First-principles data

In2O3 (Ia-3) at a substitutional Ce doping level of 1.9×10²¹/cm³ (6.25% of In positions), periodic array of neutral dopants, site beside 6 O, at the undoped r2SCAN lattice, site symmetry 2, no spin-orbit coupling; LAK on r2SCAN geometries (remark: not checked against measurements; another form is close in energy, and other methods may prefer it; dopant states pin the Fermi level, so the carrier count is an estimate); E_F − E_C (rigid-band approximation, undoped host at the same electron concentration): 0.928 eV; rigid-band density of states at the Fermi level of the undoped host at the same electron concentration: 1.2e+21 per eV per cm³
InGaZnO4 (space group R3m) with 6.25% Sn substitution on the Zn sublattice (7.7×10²⁰ cm⁻³), crystal with Ga and Zn in separate layers, periodic array of neutral dopants, at the undoped r2SCAN lattice, no spin-orbit coupling; LAK on r2SCAN geometries (remark: not checked against measurements; the Fermi level is uncertain); Fermi level position with respect to the conduction band edge (E_F − E_c): 1.375 eV
ZnO (P63mc) with Mo on 6.25% of the Zn sites (2.6×10²¹ cm⁻³), periodic array of neutral dopants, at the undoped r2SCAN lattice, site symmetry m, no spin-orbit coupling; HSE06 on r2SCAN geometries (remark: not checked against measurements; another form is close in energy, and other methods may prefer it); E_F − E_C (rigid-band approximation, undoped host at the same electron concentration): 1.760 eV; rigid-band density of states at the Fermi level of the undoped host at the same electron concentration: 3.1e+21 per eV per cm³
Pmc2₁ MgZnO2 with an W-for-Mg substitution level of 3.12% (6.6×10²⁰ cm⁻³), ordered alloy, periodic array of neutral dopants, at the undoped r2SCAN lattice, site symmetry m, no spin-orbit coupling; LAK on r2SCAN geometries (remark: not checked against measurements; another form is close in energy, and other methods may prefer it); Fermi level position with respect to the conduction band edge (E_F − E_c): 0.641 eV
InAlP2, P-4m2 phase, with 1.56% of P replaced by Se (3.4 × 10^20 cm^-3), ordered alloy, periodic array of neutral dopants, at the undoped r2SCAN lattice, no spin-orbit coupling; r2SCAN meta-GGA (remark: not checked against measurements); E_F − E_C (rigid-band approximation, undoped host at the same electron concentration): 0.182 eV; rigid-band density of states at the Fermi level of the undoped host at the same electron concentration: 3.5e+21 per eV per cm³
Zn-site-doped ZnO (P63mc, [Hf]/([Hf]+[Zn]) = 6.25%, N_Hf = 2.6×10²¹ cm⁻³), periodic array of neutral dopants, at the undoped r2SCAN lattice, site symmetry 3m, no spin-orbit coupling; LAK on r2SCAN geometries (remark: not checked against measurements; another form is close in energy, and other methods may prefer it; the Fermi level is uncertain); Fermi level position with respect to the conduction band edge (E_F − E_c): 2.192 eV
GaP (F-43m) with 6.25% of the P atoms replaced by Te (1.5×10²¹ cm⁻³), periodic array of neutral dopants, at the undoped r2SCAN lattice, no spin-orbit coupling; LAK on r2SCAN geometries (remark: not checked against measurements; the sampled k-points may miss some valleys); Fermi level position with respect to the conduction band edge (E_F − E_c): 0.361 eV
fluorine-doped TiO2 in the anatase (I41/amd) structure (F on 3.12% of O sites, 1.8×10²¹ F atoms per cm³), periodic array of neutral dopants, at the undoped r2SCAN lattice, no spin-orbit coupling; r2SCAN meta-GGA (remark: not checked against measurements); E_F − E_CBM of the pure host at equal electron concentration with a homogeneous compensating background charge: 0.450 eV
α-Ga2O3:Sn (R-3c) with Sn_Ga on 3.12% of Ga sites, 1.3×10²¹ cm⁻³, periodic array of neutral dopants, at the undoped r2SCAN lattice, no spin-orbit coupling; r2SCAN meta-GGA (remark: not checked against measurements); E_F − E_CBM of the pure host at equal electron concentration with a homogeneous compensating background charge: 1.284 eV
diamond (Fd-3m) with 1.56% of the C atoms replaced by As (2.8×10²¹ cm⁻³), periodic array of neutral dopants, at the undoped r2SCAN lattice, no spin-orbit coupling; r2SCAN meta-GGA (remark: not checked against measurements); E_F − E_C (rigid-band approximation, undoped host at the same electron concentration): 0.421 eV; rigid-band density of states at the Fermi level of the undoped host at the same electron concentration: 1.1e+22 per eV per cm³
InGaZnO4 (R3m) containing 1.4×10²¹ cm⁻³ of Sb_Zn defects (11.1% of Zn sites), crystal with Ga and Zn in separate layers, periodic array of neutral dopants, at the undoped r2SCAN lattice, site symmetry m, no spin-orbit coupling; HSE06 on r2SCAN geometries (remark: not checked against measurements; another form is close in energy, and other methods may prefer it); Fermi level position with respect to the conduction band edge (E_F − E_c): 0.963 eV
BN in the cubic F-43m structure with 1.56% of the B atoms replaced by Sn (1.3×10²¹ cm⁻³), periodic array of neutral dopants, at the undoped r2SCAN lattice, no spin-orbit coupling; HSE06 on r2SCAN geometries (remark: not checked against measurements); E_F − E_C (rigid-band approximation, undoped host at the same electron concentration): 0.494 eV; rigid-band density of states at the Fermi level of the undoped host at the same electron concentration: 4.2e+21 per eV per cm³